At the DFT (PBE) level, Y<sub>3</sub>Sb<sub>2</sub>As (space group Immm, No. 71) shows a mean distance from As to its 6 nearest neighbours of 2.973 Å.
At the DFT (PBE) level, CoNi2Si6 (space group Immm) shows a density of states within about 0.4 eV of the Fermi level of 0.172 states/eV per atom.
At the DFT (PBEsol) level, a Si<sub>C</sub> center in Y<sub>2</sub>CsCAs (space group P4mm, No. 99) (1 of 6 replaced) shows a lattice constant a of 4.816 Å, a lattice constant c of 7.573 Å, a mean distance from the doped site to its 4 nearest neighbours of 2.817 Å and a change in volume per atom of 4.533 %.
According to DFT (PBEsol), a Sn<sub>Bi</sub> center in Bi<sub>2</sub>Mg<sub>2</sub>Ca (space group P-3m1, No. 164) (1 of 12 replaced) has a calculated widest gap near the Fermi level of 0.514 eV and a calculated gap between filled and empty levels of 0.000 eV.